First-principles data

## zinc blende ZnS [F4̄3m]
G0W0@r²SCAN results
computed Eg,dir − Eg (G0W0, no excitonic effects): 0.00 eV

## Y₃InO₆ [R3̄]
G0W0@r²SCAN results
computed Eg,dir − Eg (G0W0, no excitonic effects): 0.17 eV

## Ba2TiS4 [Pnma]
G0W0@r²SCAN results
computed Eg,dir − Eg (G0W0, no excitonic effects): 0.00 eV